Simulation summary

Crystal	Case	Theory	Remark	Quadrupole coupling C_Q of ⁶⁷Zn [MHz]	Field-gradient asymmetry η
amorphous Ga-Zn oxide (Ga:Zn = 1:5)	Zn atom (bonded to 4 O; 3.57 Å from the defect) at interstitial H (charge +1; as a hydroxyl; nearest metals Zn at 2.3 Å, Zn at 2.5 Å, Zn at 2.5 Å, Zn at 2.6 Å and Zn at 2.7 Å)	r2SCAN	such values missed their lab check; a learned potential made the glass	15.4	0.43